Calculated properties

Q: What does MS1 give for a neutral vacancy on the lanthanum sublattice (next to 3 Al and 4 Si) in La2AlSi [No. 38] (relative to the pure elements, supercell of 48 atoms) (remark: doubtful: it includes the strain energy of another functional's geometry)?
A: The formation energy E_f is 2.88 eV.

Q: What does rVV10 give for a two-dimensional crystal of PtSn2V2Se10 [No. 8] (2-layer) (remark: not the ground state; doubtful)?
A: The cleavage energy is 0.44 J/m².

Task: estimate the r2SCAN meta-GGA result for a neutral vacancy on the platinum sublattice (site 3 of 3) in Fe6Pt5Ni [No. 71] (supercell size: 36 atoms).
Answer: average DOS within approximately ±0.4 eV of the Fermi level 0.622 states/eV per atom, near-EF spin polarization -50.54 %, total magnetic moment per cell 62.75 μ_B and maximum local spin moment 3.172 μ_B

Task: estimate the PET-OMat-S (machine-learned potential) result for TiMnAl2 [P4/mmm].
Answer: volume 14.7 A^3/atom

Q: What does r2SCAN meta-GGA give for the (10-11) surface plane of Sc4HfAl2 [No. 166] (12.3 Å slab)?
A: The electron work function is 3.31 eV.

Task: estimate the r2SCAN+SOC result for antimony-site cadmium in Ni2SnSb [No. 59] (substituted fraction x = 1/8) (remark: doubtful: it includes the strain energy of another functional's geometry).
Answer: substitution energy E_sub 0.73 eV

Q: What does DFT (PBEsol) give for manganese-site zinc in B2 NiMn (Zn doping level: 12.5%)?
A: The average DOS within approximately ±0.4 eV of the Fermi level is 0.753 states/eV per atom, the near-EF spin polarization is -31.95 %, the total magnetic moment per cell is 30.18 μ_B and the maximum local spin moment is 3.425 μ_B.

Q: What does SOGGA give for a (10-10) surface slab of KCoCl3 (≈12-Å-thick layer, indices in the ordered crystal's lattice basis)?
A: The electron work function is 4.59 eV.

Q: What does r2SCAN+SOC give for La4AgGa [No. 124]?
A: The average DOS within approximately ±0.4 eV of the Fermi level is 1.236 states/eV per atom.

Q: What does HISS give for the (100) surface plane of Ag2InBS4 [No. 82] (11.1 Å slab)?
A: The IP is 5.97 eV.

Task: estimate the HSEsol result for a neutral Si vacancy (site 3 of 5) in Sn3Si5CGe7 [Cm] (48-atom cell).
Answer: average DOS within approximately ±0.4 eV of the Fermi level 0.133 states/eV per atom

Q: What does r2SCAN meta-GGA give for Ti4IrRh [P4/mmm]?
A: The lattice constant a is 3.055 Å and the c is 9.788 Å.

Q: What does DFT-LDA give for a two-dimensional crystal of HfZrS2Te2 [No. 8] (2-layer)?
A: The average DOS within approximately ±0.2 eV of the Fermi level is 0.141 states/eV per atom.

Q: What does HISS give for the (100) surface plane of ordered Mg0.4Zn0.6Se [No. 119] (8.1 Å slab)?
A: The calculated Eg^dir is 3.588 eV.

Task: estimate the HSE12s result for aluminum-site antimony in B2 ruthenium aluminide (Sb doping level: 12.5%) (remark: doubtful).
Answer: average DOS within approximately ±0.4 eV of the Fermi level 0.429 states/eV per atom

Task: estimate the DFT (PBEsol) result for La3Zn2Ga [No. 65].
Answer: formation energy per atom -0.37 eV per atom

Task: estimate the r2SCAN+rVV10 result for Fe2ZnAl [I-4m2].
Answer: volume 12.6 A^3/atom

Task: estimate the DFT (PBEsol) result for the neutral boron interstitial in Sc6ZnIn [No. 123] (supercell size: 32 atoms) (remark: doubtful: the cell, or its vacuum, may be too small for this result).
Answer: average DOS within approximately ±0.4 eV of the Fermi level 1.256 states/eV per atom

Q: What does HISS give for Ni2Mn3O8 [No. 12]?
A: The calculated largest eigenvalue gap in the neighborhood of the Fermi level is 3.765 eV, the calculated E_LUMO − E_HOMO is 3.765 eV and the maximum local spin moment is 2.726 μ_B.

Task: estimate the DD-RSH-CAM result for a neutral O vacancy in BiSO [I4/mmm] (30-atom cell).
Answer: calculated largest eigenvalue gap in the neighborhood of the Fermi level 0.951 eV and calculated E_LUMO − E_HOMO 0.951 eV

Task: estimate the r2SCAN meta-GGA result for Cs2Hg2Br2I3Cl [No. 6].
Answer: electron effective mass 0.64 m0

Task: estimate the DFT (PBEsol) result for the (010) surface plane of Pb3S2Se [No. 11] (6.0 Å slab).
Answer: electron affinity 3.01 eV

Q: What does DFT (PBEsol) give for a neutral Pt-on-Al antisite (5-fold site) in SrPtAl6 [P4/mmm] (32-atom cell, from the pure elements) (remark: doubtful)?
A: The formation energy E_f is -2.22 eV.

Task: estimate the DFT (PBEsol) result for barium-site lanthanum in BaZn2GeSi [No. 107] (substituted fraction x = 1/5).
Answer: average DOS within approximately ±0.4 eV of the Fermi level 0.267 states/eV per atom

Task: estimate the HSE06 hybrid DFT result for a (100) surface slab of Sc4FeCo3 (film thickness ~9 Å, {110}-oriented with respect to the parent cubic axes) (remark: doubtful).
Answer: total magnetic moment per atom 0.32 Bohr magnetons per atom

Task: estimate the PET-OMAD-S+D3(BJ) (machine-learned potential) result for a two-dimensional crystal of HfZr2S3Se3 [No. 146] (2-layer).
Answer: cleavage energy 0.74 J/m²

Task: estimate the r2SCAN+SOC result for Rh3Sn [Pm-3m].
Answer: average DOS within approximately ±0.4 eV of the Fermi level 0.993 states/eV per atom

Q: What does r2SCAN meta-GGA give for CdZn5O6 [No. 6]?
A: The lattice constant a is 5.677 Å, the lattice constant b is 3.264 Å and the c is 8.065 Å.

Task: estimate the EV93 result for a two-dimensional crystal of SbSeCl [No. 11] (2-layer).
Answer: electron affinity 4.35 eV

Q: What does HSEsol give for the (11-20) surface plane of SrZn2 [No. 194] (8.7 Å slab)?
A: The calculated E_gap is 0.00 eV.

Q: What does MACE-MPA-0 (machine-learned potential) give for Hf2WAlGa2 [C2/m]?
A: The incompressibility is 169 GPa.

Q: What does r2SCAN meta-GGA give for the (0001) surface plane of A-type gadolinium oxide (11.7 Å slab) (remark: doubtful: it includes the strain energy of another functional's geometry)?
A: The surface energy γ is 0.87 J/m².